First-principles data

Calculations on the reaction [C5H14NSi]* + Ru(EtCp)(dmpd) → dmpd* + [C5H14NSi]Ru(EtCp)* (Ru(EtCp)(dmpd) = (2,4-dimethylpentadienyl)(ethylcyclopentadienyl)ruthenium) at a full inhibitor layer of (dimethylamino)trimethylsilane (bound by SiMe3(NMe2) → SiC5H14N* + ½ H2; 1.9 per nm²) on Ru(0001) (clean surface) (10 Pa gas pressure, 1.57 nm² cell) with transition-state theory on r²SCAN+rVV10 (remark: not checked against measurements; from a constrained structure, not a true saddle; the final products' energy is unknown; with estimated vibrations) yield a log10 of the net rate per site in s⁻¹, ignoring competing reactions (150 °C) of -47.3, a log10 of the net rate per site in s⁻¹, ignoring competing reactions (250 °C) of -38.5 and a log10 of the net rate per site in s⁻¹, ignoring competing reactions (350 °C) of -32.4.

Calculations on the etch step *In + *OH + HBr(g) → *In-Br + H2O(g) (HBr turning OH into H2O, with its Br going to In) on OH-terminated a-InGaZnO4, 6.9 OH/nm² (periodic surface cell, 1.16 nm² in area) with ωB97M-V//r²SCAN+rVV10 (remark: not checked against measurements; one patch of a glass that a learned potential made; the surface is metastable, as it has a lower form) yield an adsorption energy before reaction (negative if bound) of -0.36 eV, a reaction energy (from the separated reactants to the separated products) of -1.28 eV, a reaction energy (from the separated reactants to the adsorbed products, before desorption) of -1.64 eV and a desorption energy of the gaseous product of 0.35 eV.

With r²SCAN on HSE06 geometries, we obtain for oxygen-site phosphorus (P_O) in low quartz (SiO2) (charge 0, spin 1/2, about C1 symmetry, nucleus: O with 2 Si at 1.61 Å, 3.13 Å from the atom with the most spin) (remark: in a test radical the isotropic part was over 25% off the all-electron value) an isotropic ¹⁷O hyperfine coupling a of -5.01 MHz and an axial ¹⁷O hyperfine coupling b (A∥ = a + 2b) of -4.09 MHz.

Calculations on oxygen-site fluorine (F_O) in monoclinic HfO2 (charge 0, spin 1/2, on the O site with 3 Hf at a mean 2.08 Å, about C1 symmetry, nucleus: Hf with 6 O at 2.07 to 2.27 Å and 1 F at 2.21 Å, with the most spin) with PBEsol on HSE06 geometries yield a net spin on the atom (in its Voronoi cell) of 0.221 electrons.

With ωB97M-V//r²SCAN+rVV10, we obtain for the reaction O-H* + Hf(NMe2)4 → O-Hf(NMe2)3* + HNMe2 (Hf(NMe2)4 = tetrakis(dimethylamido)hafnium) at a full inhibitor layer of bis(dimethylamino)dimethylsilane (bound by SiMe2(NMe2)2 + H* → SiC4H12N* + C2H7N; 1.8 per nm²), less one molecule per cell, on amorphous Al2O3 film surface with an areal OH density of 7.2/nm² (1.11 nm² of surface per supercell) (remark: not checked against measurements; one patch of a glass that a learned potential made; other bonds change too; the slab has a lower form) a reaction energy (from the separated reactants to the adsorbed products) of -3.45 eV and a reaction energy (from the separated reactants to the separated products) of -1.70 eV.

With transition-state theory on r²SCAN+rVV10, we obtain for Mo(C6H6)2 adsorbed on a full inhibitor layer of butanethiol (bound by BuSH → C4H9S* + ½ H2; 5.9 per nm²) on Mo(110) (clean surface) (10 Pa gas pressure, 1.54 nm² cell) (remark: not checked against measurements; a structure isn't fully relaxed; with estimated vibrations) a log10 of the equilibrium fractional coverage by the intact molecule, ignoring reactions (250 °C) of -9.7.